DFT results

ScAlN2 in P-6m2 | SevenNet-l3i5+D3(BJ) (machine-learned potential) | formation energy: -1.5 eV/atom
LaBiAl2O6 in P4/nbm | PBE | hole mass (harmonic mean over directions): 1.039 m_e | energy relative to the I-42m order: 3.717 meV/atom
Ti3Bi in P63/mmc, +2% biaxial strain in the (0001) plane | AM05 | density of states within about 0.2 eV of the Fermi level: 1.607 states/eV per atom
Ge3SiO8 in P2/m | PBEsol | lattice constant a: 4.374 Å | lattice constant b: 2.844 Å | lattice constant c: 8.771 Å | density: 5.691 g/cm³ | mean distance to the nearest neighbour: 1.846 Å | β of the conventional cell: 90.32 °